DFT results

At the transition-state theory on rev-vdW-DF2//r²SCAN+rVV10 level, the reaction Mo(CO)6 → Mo(CO)5* + CO at a full inhibitor layer of pivalic acid (bound by tBuCOOH + OH* → C5H9O2* + H2O; 2.8 per nm²) on amorphous SiO2 with 4.1 OH/nm² (1.45 nm² cell, gas at 10 Pa) (remark: not checked against measurements; one patch of a glass that a learned potential made; the slab has a lower form; with estimated vibrations) shows a log10 of the net rate per site in s⁻¹, ignoring competing reactions (150 °C) of -22.0, a log10 of the net rate per site in s⁻¹, ignoring competing reactions (250 °C) of -17.9 and a log10 of the net rate per site in s⁻¹, ignoring competing reactions (350 °C) of -15.1. According to transition-state theory on r²SCAN+rVV10, the reaction Ru(PhEt)(Et-chd) → Ru(PhEt)* + Et-chd* (Ru(PhEt)(Et-chd) = (1-ethyl-1,4-cyclohexadiene)(ethylbenzene)ruthenium) at a full inhibitor layer of acetic acid (bound by AcOH → C2H3O2* + ½ H2; 5.6 per nm²) on TiN(100) (clean surface) (1.78 nm² cell, gas at 10 Pa) (remark: not checked against measurements; a structure isn't fully relaxed; from a constrained structure, not a true saddle; its electronic state is in doubt; the final products' energy is unknown; with estimated vibrations) has a log10 of the net rate per site in s⁻¹, ignoring competing reactions (150 °C) of -53.2, a log10 of the net rate per site in s⁻¹, ignoring competing reactions (250 °C) of -43.3 and a log10 of the net rate per site in s⁻¹, ignoring competing reactions (350 °C) of -36.5. According to transition-state theory on HSE06-D3(BJ)//r²SCAN+rVV10, the reaction RuO4 → RuO4* (in which the surface's Si-N bond parts) at a full inhibitor layer of 2,2,6,6-tetramethyl-3,5-heptanedione (enol) (bound by Hthd + NH2* → C11H19O2* + NH3; 1.7 per nm²), less one molecule per cell, on amorphous Si3N4 with surface densities of 4.3 NH2 and 4.3 NH per nm² (1.16 nm² cell, gas at 10 Pa) (remark: not checked against measurements; from a constrained structure, not a true saddle; its edge-sharing tetrahedra may be unusually reactive; one patch of a glass that a learned potential made; the final products' energy is unknown; the reference layer relaxed to a lower form; the slab has a lower form; with estimated vibrations) has a log10 of the net rate per site in s⁻¹, ignoring competing reactions (150 °C) of -38.9, a log10 of the net rate per site in s⁻¹, ignoring competing reactions (250 °C) of -31.3 and a log10 of the net rate per site in s⁻¹, ignoring competing reactions (350 °C) of -26.1. At the transition-state theory on HSE06-D3(BJ)//r²SCAN+rVV10 level, the reaction Hf(NMe2)4 → HfC8H24N4(H)* (in which the surface's O-H bond parts, with what it took from the surface in brackets; Hf(NMe2)4 = tetrakis(dimethylamido)hafnium) at a full inhibitor layer of bis(dimethylamino)dimethylsilane (bound by SiMe2(NMe2)2 + H* → SiC4H12N* + C2H7N; 1.7 per nm²) on amorphous HfO2 with 6.7 OH/nm² (1.19 nm² cell, gas at 10 Pa) (remark: not checked against measurements; a product has no bond to the surface, and might desorb; one patch of a glass that a learned potential made; the product can fall back, so it assumes a further step that takes 1 s; with estimated vibrations) shows a log10 of the net rate per site in s⁻¹, ignoring competing reactions (150 °C) of -18.7, a log10 of the net rate per site in s⁻¹, ignoring competing reactions (250 °C) of -19.1 and a log10 of the net rate per site in s⁻¹, ignoring competing reactions (350 °C) of -19.4. At the transition-state theory on ωB97M-V//r²SCAN+rVV10 level, the reaction O-[C3H7Cl2Si]* + MoO2Cl2 → O-MoOCl2(O[C3H7Cl2Si])* at a full inhibitor layer of trichloro(propyl)silane (bound by Si(nPr)Cl3 + H* → SiC3H7Cl2* + HCl; 2.7 per nm²), less one molecule per cell, on amorphous Al2O3 with 7.2 OH per nm² (1.11 nm² cell, gas at 10 Pa) (remark: not checked against measurements; from a constrained structure, not a true saddle; one patch of a glass that a learned potential made; the product can fall back, so it assumes a further step that takes 1 s; the slab has a lower form; with estimated vibrations) shows a log10 of the net rate per site in s⁻¹, ignoring competing reactions (250 °C) of -5.8, a log10 of the net rate per site in s⁻¹, ignoring competing reactions (400 °C) of -7.7 and a log10 of the net rate per site in s⁻¹, ignoring competing reactions (550 °C) of -8.9. At the transition-state theory on rev-vdW-DF2//r²SCAN+rVV10 level, the reaction [C7H5O]* + Hf(NMe2)4 → NMe2* + [C7H5O]Hf(NMe2)3* (Hf(NMe2)4 = tetrakis(dimethylamido)hafnium) at a full inhibitor layer of benzaldehyde (bound by benzaldehyde → C7H5O* + ½ H2; 2.5 per nm²) on bare (0001) face of ruthenium (1.57 nm² cell, gas at 10 Pa) (remark: not checked against measurements; from a constrained structure, not a true saddle; the final products' energy is unknown; with estimated vibrations) shows a log10 of the net rate per site in s⁻¹, ignoring competing reactions (150 °C) of -25.8, a log10 of the net rate per site in s⁻¹, ignoring competing reactions (250 °C) of -22.1 and a log10 of the net rate per site in s⁻¹, ignoring competing reactions (350 °C) of -19.6. At the transition-state theory on rev-vdW-DF2//r²SCAN+rVV10 level, the reaction Hf(OiPr)4 → C12H27HfO4* + H* (by C-H scission; Hf(OiPr)4 = tetraisopropoxohafnium) at a full inhibitor layer of (dimethylamino)trimethylsilane (bound by SiMe3(NMe2) → SiC5H14N* + ½ H2; 2.0 per nm²) on bare (110) face of tungsten (1.48 nm² cell, gas at 10 Pa) (remark: not checked against measurements; an unconfirmed saddle; assumes that the H is carried off; the inhibitors move aside, over an unknown barrier; with estimated vibrations) shows a log10 of the net rate per site in s⁻¹, ignoring competing reactions (150 °C) of -12.4, a log10 of the net rate per site in s⁻¹, ignoring competing reactions (250 °C) of -11.3 and a log10 of the net rate per site in s⁻¹, ignoring competing reactions (350 °C) of -10.5. At the transition-state theory on rev-vdW-DF2//r²SCAN+rVV10 level, the reaction Hf(NEtMe)4 → Hf(NEtMe)3* + NEtMe* (with further changes of bonds; Hf(NEtMe)4 = tetrakis(ethylmethylamido)hafnium) on clean (001) surface of C54-type TiSi2 (1.57 nm² cell, gas at 10 Pa) (remark: this method missed its lab check on sticking probabilities; includes a rearrangement of the surface; its electronic state is in doubt; other bonds change too; the product can fall back, so it assumes a further step that takes 1 s; the saddle may be that of another motion; the slab has a lower form) shows a log10 of the net rate per site in s⁻¹, ignoring competing reactions (150 °C) of -1.0, a log10 of the net rate per site in s⁻¹, ignoring competing reactions (250 °C) of -0.6, a log10 of the net rate per site in s⁻¹, ignoring competing reactions (350 °C) of -0.4 and a log10 of the net rate per site in s⁻¹, ignoring competing reactions (450 °C) of -0.2. At the transition-state theory on HSE06-D3(BJ)//r²SCAN+rVV10 level, the reaction MoO2Br2 → MoO2Br* + Br* on amorphous Ta2O5 with 4.7 OH per nm² (1.27 nm² cell, gas at 10 Pa) (remark: r2SCAN+rVV10 missed its lab check on sticking probabilities; a higher saddle may lie on the way; includes a surface proton's move; one patch of a glass that a learned potential made; other bonds change too; the product can fall back, so it assumes a further step that takes 1 s; the saddle may be that of another motion; the slab has a lower form; with estimated vibrations) shows a log10 of the net rate per site in s⁻¹, ignoring competing reactions (150 °C) of 4.2, a log10 of the net rate per site in s⁻¹, ignoring competing reactions (250 °C) of 4.0, a log10 of the net rate per site in s⁻¹, ignoring competing reactions (350 °C) of 2.9 and a log10 of the net rate per site in s⁻¹, ignoring competing reactions (450 °C) of 0.6. At the transition-state theory on optB88-vdW//r²SCAN+rVV10 level, the reaction N-H* + Ge2H6 → N-GeH2(GeH3)* + H2 on NH2/OH/NH-terminated amorphous Si2N2O (1.7, 3.4 and 3.4 groups/nm², respectively) (1.18 nm² cell, gas at 10 Pa) (remark: r2SCAN+rVV10 missed its lab check on sticking probabilities; its edge-sharing tetrahedra may be unusually reactive; one patch of a glass that a learned potential made; the slab has a lower form; with estimated vibrations) shows a log10 of the net rate per site in s⁻¹, ignoring competing reactions (150 °C) of -15.3, a log10 of the net rate per site in s⁻¹, ignoring competing reactions (250 °C) of -12.6, a log10 of the net rate per site in s⁻¹, ignoring competing reactions (350 °C) of -10.7 and a log10 of the net rate per site in s⁻¹, ignoring competing reactions (450 °C) of -9.3. According to transition-state theory on r²SCAN+rVV10, the reaction [C2H3O2]* + HfCl4 → Cl* + [C2H3O2]HfCl3* at a full inhibitor layer of acetic acid (bound by AcOH → C2H3O2* + ½ H2; 6.7 per nm²) on bare (111) face of copper (1.48 nm² cell, gas at 10 Pa) (remark: not checked against measurements; the product can fall back, so it assumes a further step that takes 1 s; with estimated vibrations) has a log10 of the net rate per site in s⁻¹, ignoring competing reactions (150 °C) of 3.2, a log10 of the net rate per site in s⁻¹, ignoring competing reactions (250 °C) of 0.4 and a log10 of the net rate per site in s⁻¹, ignoring competing reactions (350 °C) of -1.6. According to transition-state theory on optB88-vdW//r²SCAN+rVV10, the reaction O-H* + Mo(NtBu)2(NMe2)2 → O-Mo(NtBu)(NHtBu)(NMe2)2* (Mo(NtBu)2(NMe2)2 = bis(tert-butylimido)bis(dimethylamido)molybdenum) on amorphous MoO3 with an OH density of 4.1 nm⁻², as a model of native Mo oxide (1.46 nm² cell, gas at 10 Pa) (remark: r2SCAN+rVV10 missed its lab check on sticking probabilities; a lower path may exist; an electron probably moves on adsorption; its electronic state is in doubt; one patch of a glass that a learned potential made; the adsorbed molecule is an ion; the product can fall back, so it assumes a further step that takes 1 s; with estimated vibrations) has a log10 of the net rate per site in s⁻¹, ignoring competing reactions (150 °C) of 3.6, a log10 of the net rate per site in s⁻¹, ignoring competing reactions (250 °C) of 2.0, a log10 of the net rate per site in s⁻¹, ignoring competing reactions (350 °C) of -1.2 and a log10 of the net rate per site in s⁻¹, ignoring competing reactions (450 °C) of -3.7.